DFT results

When the (100) MnFeNi2 surface [I-4m2] (7.0 Å slab) is calculated with LDA (remark: not the ground state; doubtful), the work function is 4.9 eV. We ran GW (G₀W₀@PBE) on LiBiTi2O6 [R3] and found that its computed band gap is 4.0 eV. We ran PBE on Cu3Au-type PtNi3 and found that its net magnetic moment is 0.6 μB per atom. As measured, PtNi3 (Pm-3m) has a saturation moment per atom of 0.38 μB (Cu3Au type (L1_2), ordered, annealed, ordered; extrapolated to 0 K). We ran r2SCAN on a (001)-oriented surface of ferrite (iron) (11.3 Å slab) and found that its density of states within about 0.2 eV of the Fermi level is 0.604 states/eV per atom, its spin polarisation near the Fermi level is -61.52 % and its largest spin moment on one atom is 3.159 μB. We ran rev-vdW-DF2 on HfSn2S5Se [Cm] and found that its volume is 24 Å³ per atom. When the (010) WMoC surface [Pna21] (6.1 Å slab) is calculated with optB88-vdW (remark: doubtful: it includes the strain energy of another functional's geometry), the surface energy is 3.3 J/m². When the (010) MnCoP surface [Pnma] (5.2 Å slab) is calculated with PBE, the computed band gap is 0.0 eV. When the (110) sphalerite zinc selenide surface (6.0 Å slab) is calculated with GLLB-SC, the computed smallest direct gap is 3.454 eV. In experiments on ZnSe (F-43m), the band gap is 2.7 eV (p-type). When the (110) NiW surface [P4/mmm] (5.6 Å slab) is calculated with PBE, the computed band gap is 0.0 eV. When an I_{Te} center in Sn4S5Te2Se [Cm] (x_I = 16.7%) is calculated with LDA, the density of states within about 0.4 eV of the Fermi level is 0.167 states/eV per atom. When Br substituting for Te in Ca3CTe [Pm-3m] (1 in 7) is calculated with optB88-vdW, the computed gap between filled and empty levels is 0.000 eV. We ran HSE06@PBE on BaPbSSe [R3m] and found that its computed widest gap near the Fermi level is 2.398 eV and its computed gap between filled and empty levels is 2.398 eV. We ran PET-OMat-S (machine-learned potential) on the (010) InGaAlN3 surface [Cm] (6.5 Å slab) and found that its surface energy is 1.6 J/m². We ran PBEsol on the (001) Ta2VC3 surface [Immm] (18.5 Å slab) and found that its work function is 4.2 eV. We ran LDA on a (11-20)-oriented surface of copper chromium disulfide (CuCrS2) [R3m] (5.2 Å slab) (remark: doubtful: it includes the strain energy of another functional's geometry) and found that its surface energy is 0.9 J/m². When the (010) surface of Si4C3Ge [Cm] (6.4 Å film) is calculated with PET-OMAD-S (machine-learned potential), the surface energy is 1.3 J/m². When a neutral V_{N} center (next to 2 Al and 2 B) in GaAlB2N4 [Amm2] (32 atoms per supercell) is calculated with r2SCAN, the mean outward shift of the defect site's first shell of neighbours is 0.030 Å and the largest shift of a host atom is 0.244 Å. We ran MACE-MPA-0 (machine-learned potential) on Sc3Hf3FeTe2 [Amm2] and found that its elastic Debye temperature is 248.9 K. When MoReS4 [Pmma] is calculated with PBE+D3(BJ), the density of states within about 0.4 eV of the Fermi level is 0.412 states/eV per atom. When a (111) film of La2MnGa6 (about 10 Å thick (on the ordered crystal's own axes), with Ge for the outermost Ga) is calculated with PBE, the density of states within about 0.2 eV of the Fermi level is 0.306 states/eV per atom, the spin polarisation near the Fermi level is -1.00 % and the largest spin moment on one atom is 3.357 μB. When a neutral P interstitial in In4GaP3As2 [Cm] (30-atom cell) is calculated with PBE, the largest shift of a host atom is 0.786 Å. We ran SCAN on a Co_{Mn} center in orthorhombic MnAl6 (1-in-4 replacement) and found that its density of states within about 0.4 eV of the Fermi level is 0.294 states/eV per atom. When a neutral V_{Ca} center in calcite calcium carbonate [R-3c] (40 atoms per supercell, pure elements as reference) is calculated with PBEsol, the formation energy is 9.9 eV. We ran rev-vdW-DF2 on a two-dimensional crystal of CrPI [R3m] (number of layers: 1) and found that its cleavage energy is 0.4 J/m². We ran PBE on the (100) NiCu5 surface [C2/m] (18.4 Å slab) (remark: doubtful: it includes the strain energy of another functional's geometry) and found that its surface energy is 1.8 J/m². We ran PBEsol on BaSrTiSnO6 [Pmmm] and found that its hole mass (harmonic mean over directions) is 1.068 m_e. When a (100)-oriented surface of scandium niobate (ScNbO4) [Pmn21] (10.2 Å slab) is calculated with PBE, the ionization potential is 6.9 eV. When a B_{C} center (site 3 of 4) in Ge3C2 [Cm] (x_B = 25%) is calculated with PBE, the density of states within about 0.4 eV of the Fermi level is 0.123 states/eV per atom. When a neutral V_{O} center (site 2 of 8) in Mg2CdZnO4 [Cm] (32 atoms per supercell) is calculated with HSE06, the computed widest gap near the Fermi level is 2.187 eV and the computed gap between filled and empty levels is 2.187 eV. When InGaS3 [R32] is calculated with PBEsol, the lattice constant a is 6.369 Å and the lattice constant c is 17.05 Å. We ran LDA on a two-dimensional crystal of BiSbI6 [P312] (3-layer) and found that its electron affinity is 4.4 eV. When a Si_{Ga} center (site 2 of 2) in ordered Ga0.5Al0.5As [Cm] (1-in-9 replacement) is calculated with revPBE (remark: doubtful: it includes the strain energy of another functional's geometry), the substitution energy is 1.6 eV.